Formula  Symmetry  Case  Theory  Remark  Result
Li2InSbSe4  I-4m2  -  LDA  -  density of states within about 0.2 eV of the Fermi level 0.127 states/eV per atom
Hf₃Ta₃Zr₂V intermetallic  No. 146  -  vdW-DF2  doubtful: it includes the strain energy of another functional's geometry  energy of mixing from HfTaZr and HfTaV in the P3m1 structure -26.13 meV/atom
V2FePt3  Cmmm  (010) surface, 5.7 Å film  HISS  not the ground state  density of states within about 0.2 eV of the Fermi level 0.388 states/eV per atom; spin polarisation near the Fermi level 2.80 %; largest spin moment on one atom 3.529 μB
Zr₃In intermetallic  No. 194  -  HSEsol  -  density of states within about 0.2 eV of the Fermi level 0.647 states/eV per atom
RuPt₅ intermetallic  No. 123  (1 1 0) slab, 7.7 Å film  r²SCAN  -  work function 5.58 eV
H2 I1 Li1 Se1  No. 51  neutral native hydrogen interstitial, 40-atom cell  TASK  -  net spin moment of the cell 1.001 μB; largest spin moment on one atom 0.439 μB
C3 Hf4 S1  No. 166  neutral oxygen in an interstitial position, 32-atom cell  r²SCAN  -  density of states within about 0.4 eV of the Fermi level 0.182 states/eV per atom
tungsten chromium boride W₃CrB₄  No. 44  (1 0 0) slab, 4.6 Å film  HSE06  -  computed band gap 0.00 eV